When a neutral Pd vacancy defect (VPd) in tetragonal Co2PdNi in I-4m2, tetragonal (32-atom cell, from the pure elements) is calculated with r²SCAN+rVV10, the formation energy is 1.92 eV. When a neutral Cu vacancy defect (VCu) (next to 12 Cu, 1 La and 1 Ni) in triclinic LaNiCu11 in P-1, triclinic (26-atom cell, from the pure elements) is calculated with HSE06 (remark: doubtful: it includes the strain energy of another functional's geometry), the formation energy is 0.82 eV. When a neutral interstitial O atom (O_i) in rhombohedral In5Bi in R32, rhombohedral (24-atom cell, In-rich) is calculated with PBEsol (remark: doubtful: the cells may differ in a second way, such as a distortion that only some of them made, so their differences needn't come from the stated change), the formation energy is -1.85 eV. We ran PET-MAD-S 1.6 (machine-learned potential) on a neutral S interstitial in MgTl2SnS4 in I-42m (32-atom cell, from the pure elements) and found that its formation energy is 1.13 eV. When a neutral Tl antisite on the Na site (TlNa) (site 2 of 2) in rhombohedral Na2AgTlF6 in R3, rhombohedral (30-atom cell, from the pure elements) is calculated with r2SCAN, the formation energy is 2.22 eV. We ran r2SCAN on a neutral Fe vacancy defect (VFe) in tetragonal MnFeSi2 in P4/mmm, tetragonal (32-atom cell, from the pure elements) (remark: doubtful: the cells may be in different spin or electronic states, so their differences needn't come from the stated change) and found that its formation energy is 1.09 eV. When a neutral Pt antisite on the Si site (PtSi) in orthorhombic PtSiSb in Pbca, orthorhombic (24-atom cell, from the pure elements) is calculated with r2SCAN, the formation energy is 1.89 eV. When a neutral Al antisite on the Ag site (AlAg) (5-fold site) in tetragonal Ca2MgAg3Al4 in P-4m2, tetragonal (30-atom cell, from the pure elements) is calculated with r2SCAN (remark: doubtful: it includes the strain energy of another functional's geometry), the formation energy is -0.18 eV.